Computed values

A substitutional W atom in Si (in its lowest form at each charge) was studied in HSE06, where its diagonal component of the isotropic elastic dipole tensor, P_11 = P_22 = P_33 (charge state 0, positive for lattice expansion) equals 4.0 eV.